Computed values

Task: estimate the HISS result for Sn3Ga (Pm-3m) (lattice fixed to that of Cu3Ga).
Answer: DOS within ~0.2 eV of E_F 0.302 states/eV per atom, elastic modulus C11 692.0 GPa, elastic modulus C12 772.8 GPa and elastic modulus C44 195.2 GPa

Q: What does r2SCAN give for Cd4SSe2Te (P-4m2) (-0.5% uniaxial strain along [001])?
A: The V/N is 29.4 Å³/atom.

Task: estimate the LDA result for PbCdSe2 (Pmmn).
Answer: bulk modulus 43 GPa

Task: estimate the HSE06 result for AgBGe4N4 (P-43m).
Answer: V/N 31.0 Å³/atom

Q: What does PBEsol give for LiYNiSn (F-43m)?
A: The electron effective mass m* is 0.81 m₀.

Q: What does PBEsol give for SrCaZnP2 (Cmc21)?
A: The bulk modulus is 55 GPa.

Q: What does PET-MAD-S 1.6 (machine-learned potential) give for MgCu3 (Pmmn)?
A: The shear modulus (VRH average) is 34.00 GPa, the polycrystalline Young's modulus (Hill) is 90.95 GPa, the polycrystalline Poisson's ratio ν (Hill average) is 0.338, the aggregate compressional wave velocity V_P is 4.499 km s⁻¹, the transverse sound velocity v_t of the polycrystalline aggregate is 2.228 km s⁻¹ and the elastic Debye temperature θ_D is 316.4 K.

Task: estimate the HSE06 result for low quartz (silicon(IV) oxide).
Answer: cell length a 4.990 Å, unit-cell parameter c 5.475 Å, mass per unit volume 2.535 g/cm3, mean NN distance 1.610 Å, shortest center-to-vertex distance in the Si coordination polyhedron 1.610 Å and longest Si bond length in the first coordination shell 1.613 Å
Experiment gives it a = 4.9, c = 5.39 Å (quartz) and a density of 2.651 g/cm³ (low quartz (trigonal)).

Q: What does r2SCAN give for Cs6TeSO8F2 (F-43m) (biaxial ε_∥ = +3%, (111) plane) (remark: doubtful)?
A: The hole effective mass (harmonic mean over directions) is 4.633 m₀.

Task: estimate the r2SCAN result for Sn6Ge5Si (P3m1).
Answer: cell length a 4.301 Å, unit-cell parameter c 21.44 Å, mass per unit volume 5.334 g/cm3 and mean NN distance 2.614 Å

Q: What does HSE06 give for CdMgSe2 (Pmmn) (remark: doubtful)?
A: The onset of the high-absorption region (α ≥ 10/μm) is 2.426 eV and the k (589 nm) is 0.268.

Task: estimate the PBEsol result for 2H delafossite copper(I) gallium oxide (+2% axial strain in the [0001] direction).
Answer: mean transverse normal strain -0.584 %

Q: What does HSE06 give for BaTl2Se2O8 (R-3m) (under +3.6% shear between [0001] and [11-20])?
A: The electron effective mass m* is 0.91 m₀.

Task: estimate the PBEsol result for Ti4CoGa3 (P4/mmm).
Answer: DOS within ~0.2 eV of E_F 0.850 states/eV per atom, shear modulus (VRH average) 63.22 GPa, polycrystalline Young's modulus (Hill) 164.8 GPa, elastic modulus C11 226.1 GPa, elastic modulus C12 84.43 GPa and elastic modulus C13 108.3 GPa

Q: What does MS-PBEl give for Ba2TaGeO6 (P4/mmm) (on the lattice of Ba2TaSnO6)?
A: The DOS within ~0.2 eV of E_F is 0.080 states/eV per atom.

Task: estimate the r2SCAN result for Al5PtPd2 (I4/mmm) (lattice fixed to that of Al5PtNi2).
Answer: bulk modulus 234 GPa

Q: What does PBEsol give for LaGe3 (P63/mmc)?
A: The mass per unit volume is 7.027 g/cm3, the mean NN distance is 2.821 Å, the cell length a is 6.345 Å, the unit-cell parameter c is 4.837 Å and the average of the 12 shortest interatomic distances from the La site is 3.195 Å.

Q: What does MACE-MPA-0 (machine-learned potential) give for CrAl3 (I4/mmm) (uniaxial [001] strain of +2%, laterally clamped) (remark: not the ground state)?
A: The E(ε) − E(0) is 2.918 meV per atom and the applied uniaxial stress (σ > 0 for tension) is 3.156 GPa.

Q: What does PBEsol+SOC give for MoCoSi (P4/nmm)?
A: The DOS within ~0.2 eV of E_F is 0.661 states/eV per atom.

Task: estimate the WC result for SrLiP (P63/mmc).
Answer: bulk modulus 48 GPa

Task: estimate the rVV10 result for C2H4O2SSe (Pc) (at 4.5 GPa).
Answer: electron effective mass m* 0.81 m₀

Task: estimate the r²SCAN+rVV10 result for SrAuSe2 (C2/m) (remark: doubtful: the cells may differ in a second way, such as a distortion that only some of them made, so their differences needn't come from the stated change).
Answer: V/N 26.6 Å³/atom

Q: What does SevenNet-l3i5 (machine-learned potential) give for cadmium tin diarsenide (Pmn21)?
A: The energy relative to the I-42d ordering is 42.42 meV per atom.

Task: estimate the PBEsol result for In2Ga4AlP7 (R3m).
Answer: V/N 21.6 Å³/atom

Q: What does PBEsol give for TiCoGe (P-62m) (uniaxial [0001] strain of +1.6%, laterally clamped)?
A: The total magnetic moment per atom is 0.02 μ_B/atom.

Q: What does PET-MAD-S 1.6 (machine-learned potential) give for AgCd2GaTe4 (Pm)?
A: The lowest optical-branch frequency at the BZ center (negative for an imaginary mode) is 15.42 1/cm.

Q: What does SevenNet-l3i5 (machine-learned potential) give for Cr5Cu (P4/mmm) (remark: without LO-TO splitting)?
A: The top zone-centre optical mode is 325 1/cm.

Task: estimate the PET-OMat-S (machine-learned potential) result for ScInGaCoO6 (R3) (remark: without LO-TO splitting).
Answer: top zone-centre optical mode 633 1/cm

Q: What does LDA give for C16H22Br6F2As2Sn (P-1)?
A: The V/N is 12.3 Å³/atom.

Q: What does PBEsol give for K3SiCl7 (P4/mbm)?
A: The electron effective mass m* is 0.99 m₀.

Q: What does WC give for copper(II) cyanamide (P63/mmc)?
A: The DOS within ~0.2 eV of E_F is 0.716 states/eV per atom.

Q: What does r2SCAN give for Fe7Pt3PdNi3 (P4mm) (lattice fixed to that of Fe7Co3PdNi3) (remark: doubtful: it relaxed to a cell whose proportions differ from the given one's by over 8%)?
A: The transverse sound velocity v_t of the polycrystalline aggregate is 2.156 km s⁻¹ and the elastic Debye temperature θ_D is 319.7 K.